First-principles data

Task: estimate the rev-vdW-DF2 result for NH-covered Rh(211) (periodic surface cell of 1.07 square nanometres).
Answer: work function (7.5 per nm²) 3.67 eV, mean Bader charge per adsorbate (7.5 per nm²) -0.57 e, work function (9.4 per nm²) 3.76 eV, mean Bader charge per adsorbate (9.4 per nm²) -0.53 e, work function (11.2 per nm²) 3.72 eV and mean Bader charge per adsorbate (11.2 per nm²) -0.54 e

Task: estimate the HSE06-D3(BJ)//r²SCAN+rVV10 result for the reaction Hf* + 4 F* + 4 Zn(C2H5)2(g) → Hf vacancy + Hf(C2H5)4(g) + 4 ZnF(C2H5)(g) at a top Hf atom (originally bonded to 6 F) on HfF4(100) (1.52 nm² cell) (remark: r2SCAN+rVV10 missed its lab check on which materials etch).
Answer: overall reaction energy per atom removed 8.04 eV

Q: What does ωB97M-V//ωB97X-D3(BJ) give for gaseous HfCl4(NH3) (name: amminetetrachlorohafnium)?
A: The change in the cation's energy on relaxing from the neutral's geometry is -1.09 eV and the change in the anion's energy on relaxing from the neutral's geometry is -0.53 eV.

Q: What does PBE0-D3(BJ)/SMD//B3LYP-D4 give for Si–H bond scission by HF2⁻(aq) in the SiGe model cluster Si(GeH3)2F–H (plus 3 explicit H2O, etchant conc. 1 M, proceeding associatively) (remark: this method missed its lab check; B3LYP-D4 and ωB97M-V disagree, so the saddle may be misplaced)?
A: The Gibbs energy barrier at 25 °C (largest rise from the reactants or any minimum reached first) is 62.6 kJ/mol and the log10 of the Eyring rate per bond in s⁻¹ (25 °C, 1 mol/L of etchant) is 1.8.

Q: What does transition-state theory on ωB97M-V//r²SCAN+rVV10 give for the reaction NH2* + H2O2 → OOH* + NH3 (surface group's replacement) on amorphous Si2N2O with 1.7 NH2, 3.4 OH and 3.4 NH per nm² (1.18 nm² simulation cell) (remark: not checked against measurements; its edge-sharing tetrahedra may be unusually reactive; one patch of a glass that a learned potential made)?
A: The log10 of the rate of crossing the barrier in s⁻¹ (from the gas at 1 Torr, per free site, 100 °C) is -1.2, the log10 of the rate of crossing the barrier in s⁻¹ (from the gas at 1 Torr, per free site, 200 °C) is -1.0, the log10 of the rate of crossing the barrier in s⁻¹ (from the gas at 1 Torr, per free site, 300 °C) is -0.9, the log10 of the rate of crossing the barrier in s⁻¹ (from the gas at 1 Torr, per free site, 400 °C) is -0.8, the log10 of the rate constant of crossing the barrier in s⁻¹ (from the adsorbed state, 100 °C) is 1.4 and the log10 of the rate constant of crossing the barrier in s⁻¹ (from the adsorbed state, 200 °C) is 3.4.

Task: estimate the rev-vdW-DF2 result for a 6-atom Al nanocluster on a single-layer 1T-PtSe2 nanosheet (before reaction with the surface) (remark: the same calculation in r2SCAN+rVV10 missed its lab check; a larger cell may hold a lower, longer shape; rests on an intact structure that is metastable against reacting with the surface).
Answer: energy of the heaped or upright form less the flat-lying form -0.05 eV

Task: estimate the r2SCAN result for Al_i in rutile (TiO2) (remark: a lower state may be missing).
Answer: unpaired electrons (charge +3) 0.0 and unpaired electrons (charge +2) 1

Q: What does HSE06 give for V_Ge in rutile GeO2 (space group P4_2/mnm) (charge -1, spin 1/2, about Cs symmetry, nucleus: Ge with 6 O at 1.85 to 1.93 Å, 2.7 Å from the atom with the most spin) (remark: the state is in doubt; the isotropic part lacks core polarization)?
A: The isotropic ⁷³Ge hyperfine coupling a is 4.91 MHz and the axial ⁷³Ge hyperfine coupling b (A∥ = a + 2b) is 0.11 MHz.

Task: estimate the RPA@PBEsol//r²SCAN+rVV10 result for NH3 adsorbed on amorphous Si3N4 with 4.3 NH2 and 4.3 NH per nm² (adsorbed without dissociation, 0.86/nm²) (remark: not checked against measurements; one small patch, and a learned potential made the glass; the surface is metastable, as it has a lower form).
Answer: adsorption energy (negative if bound) -0.44 eV

Q: What does PBEsol give for the solute W on the (111) surface of Cu (space group Fm-3m) (unreconstructed, with the B step (close-packed, with a triangular microfacet), on the vicinal (332) surface with terraces 11.7 Å wide, one W per 7.6 Å of step, with W attached to the step as an adatom)?
A: The magnetic moment of W is 1.2 μB.

Task: estimate the HSE06 result for S_C in 4H-SiC (space group P6_3mc) (minimum-energy configuration at every charge state) (remark: not checked against measurements).
Answer: transition level above valence band (+2/+1) 2.51 eV, pressure coefficient of the transition level's height above the valence band (+2/+1) 4 meV/GPa and pressure coefficient of the transition level's depth below the conduction band (+2/+1) -1 meV/GPa

Q: What does r2SCAN give for Ir (space group Fm-3m) (uniaxial tension along [100] superimposed on a constant hydrostatic tensile stress of 2 GPa, other stress components relaxed, stress and strain relative to the hydrostatic state)?
A: The strain enthalpy (at 1% tensile strain) is 2.2 meV/atom, the strain enthalpy (at 2.5% tensile strain) is 13.2 meV/atom, the strain enthalpy (at 5% tensile strain) is 50.8 meV/atom, the strain enthalpy (at 7.5% tensile strain) is 109.0 meV/atom and the strain enthalpy (at 10% tensile strain) is 184.0 meV/atom.

Q: What does harmonic transition-state theory on rev-vdW-DF2 give for the reaction Mo((CH3)3CN)2Cl* → Mo((CH3)3CN)Cl* + (CH3)3CN* on Mo(110) (remark: this method missed its lab check on barriers; the saddle has no imaginary mode on a rigid slab)?
A: The log10 of the forward rate constant in s⁻¹ (200 °C) is 10.1, the log10 of the forward rate constant in s⁻¹ (300 °C) is 10.4, the log10 of the forward rate constant in s⁻¹ (400 °C) is 10.6 and the log10 of the backward rate constant in s⁻¹ (300 °C, per site at unit coverages) is 0.7.

Q: What does r²SCAN-D4//ωB97X-D3(BJ) give for gaseous Mo(C2H4)(CO) (name: carbonyl(ethylene)molybdenum) (remark: not checked against measurements; a ground state's spin is unsure)?
A: The vertical ionization energy is 7.38 eV, the adiabatic ionization energy is 6.80 eV, the vertical electron affinity is 0.61 eV, the adiabatic electron affinity is 0.86 eV and the anion vertical detachment energy is 1.19 eV.

Task: estimate the PBEsol on r²SCAN geometries result for Ir on Ti's site in amorphous Ti38B25N37 (mean over sites) (remark: not checked against measurements; a learned potential made the glass).
Answer: substitution energy (against bulk Ir and bulk Ti) 3.13 eV

Q: What does r²SCAN ΔSCF on r²SCAN+rVV10 geometries give for an O atom (in CO; bonded to C) of the adsorbed product of the step Ru(dmbd)(CO)3 → Ru(dmbd)(CO)2* + CO* (dmbd = 2,3-dimethylbutadiene) on bare TiN(100) (coverage 0.86 per nm²) (remark: its lab check passed, but had no case like this; the product may have lower forms)?
A: The core-level O 1s binding energy (from the Fermi level, calibrated to one measured line) is 533.01 eV.

Task: estimate the PBE0-D3(BJ)//ωB97X-D3(BJ) result for the gas-phase electron–WOI2 collision process yielding the WI2⁺ fragment ion, a neutral O atom and 2 free electrons (remark: not checked against measurements).
Answer: thermochemical threshold energy at 0 K 15.14 eV

Task: estimate the r2SCAN result for W_i in Pb2ZrTiO6 (space group R3m) (remark: this charge state isn't settled).
Answer: distance from the W atom to its nearest neighbour, O (charge +4) 1.87 Å and distance from the W atom to its nearest neighbour, O (charge +3) 1.87 Å

Q: What does rev-vdW-DF2 give for one titanium atom incorporated in delta-phase Ni2Si at the nickel lattice site 4.4 Å below the (100) surface terminated by nickel (crystal axes b, a, c in order of increasing length)?
A: The height of Ti above the clean surface's top atoms is -4.20 Å, the displacement of Ti from the lattice site is 0.20 Å, the distance from Ti to the nearest Ni is 2.52 Å, the distance from Ti to the nearest Si is 2.55 Å, the Bader charge of Ti is 1.23 e and the largest displacement of a host atom is 0.31 Å.

Task: estimate the binary-encounter-Bethe (BEB) theory on Hartree-Fock orbitals with an ωB97M-V threshold result for gaseous SiH2FCl (name: chlorofluorosilane).
Answer: peak total electron-impact ionization cross section 7.11 Å²

Task: estimate the r²SCAN+SOC result for SrPdSn3 (space group I4mm) (cell and coordinates from the r²SCAN meta-GGA).
Answer: ballistic conductance per area (across the (001) plane) 0.305 ×10¹⁵ S/m², ballistic conductance per area (across the (100) plane) 0.389 ×10¹⁵ S/m², ballistic conductance per area (across the (110) plane) 0.387 ×10¹⁵ S/m², ballistic conductance per area (across the (101) plane) 0.384 ×10¹⁵ S/m² and ballistic conductance per area (across the (111) plane) 0.384 ×10¹⁵ S/m²

Q: What does ωB97M-V//ωB97X-D3(BJ) give for gaseous GaH2(OH2) (name: aquadihydridogallium)?
A: The change in the cation's energy on relaxing from the neutral's geometry is -1.37 eV and the change in the anion's energy on relaxing from the neutral's geometry (the anion is in loosely held pieces) is -1.09 eV.

Task: estimate the RPBE result for AuCu3-type LuGa3 (remark: not checked against measurements).
Answer: ballistic conductance per area (across the (001) plane) 0.790 ×10¹⁵ S/m², ballistic conductance per area (across the (110) plane) 0.790 ×10¹⁵ S/m², ballistic conductance per area (across the (111) plane) 0.779 ×10¹⁵ S/m² and ballistic conductance per area (mean over all planes) 0.792 ×10¹⁵ S/m²

Q: What does ωB97X-D3(BJ) give for gaseous MgBr2⁻ (doublet, anion of: magnesium dibromide)?
A: The zero-point energy is 0.042 eV.